First-principles data

| Crystal | Symmetry | System | Method | Remark | Hole mass (harmonic mean over directions) [m_e] |
|---|---|---|---|---|---|
| rhombohedral Y6IrO12 | R-3, No. 148 | under uniaxial strain of +4.5% in the [0001] direction, other dimensions fixed | DFT-r2SCAN | doubtful | 3.527 |
| hexagonal NbCl5 | P63/mmc, No. 194 | - | rev-vdW-DF2 | doubtful | 4.546 |